First-principles data

r²SCAN predicts that Li2Ni9Si3O16 (space group Cm) has a calculated density of 5.43 g cm⁻³, an energy above the lowest-energy combination of other phases of 30 meV/atom and a cohesive energy per atom of 5.31 eV/atom.

r²SCAN predicts that YZrFe4 (space group F-43m) has a calculated density of 7.09 g cm⁻³, an energy above the lowest-energy combination of other phases of 34 meV/atom, a cohesive energy per atom of 4.82 eV/atom and a D(EF) of 0.31 per eV per atom.

r²SCAN predicts that LiCuFeSnS4 (space group I-4) has a calculated density of 3.78 g cm⁻³, an energy above the lowest-energy combination of other phases of 24 meV/atom and a cohesive energy per atom of 3.85 eV/atom.

r²SCAN predicts that GePS (space group P2221) has a calculated density of 3.10 g cm⁻³, an energy above the lowest-energy combination of other phases of -16 meV/atom and a cohesive energy per atom of 3.63 eV/atom.

r2SCAN+rVV10 gives Cs2PbCl2F2 (space group I4/mmm) a calculated density of 4.77 g cm⁻³, an energy above the lowest-energy combination of other phases of 29 meV/atom and a cohesive energy per atom of 3.71 eV/atom.

r2SCAN+rVV10 gives AlSb3O6 (space group P21) a calculated density of 5.17 g cm⁻³, an energy above the lowest-energy combination of other phases of 83 meV/atom and a cohesive energy per atom of 4.77 eV/atom.

r²SCAN predicts that TiPd5Hg2 (space group P4/mmm) has a calculated density of 12.66 g cm⁻³, an energy above the lowest-energy combination of other phases of 53 meV/atom, a cohesive energy per atom of 3.65 eV/atom and a D(EF) of 0.21 per eV per atom.

r2SCAN+rVV10 predicts that Lu4Zr3O12 (space group P-1) has a calculated density of 8.02 g cm⁻³, an energy above the lowest-energy combination of other phases of -22 meV/atom and a cohesive energy per atom of 7.56 eV/atom.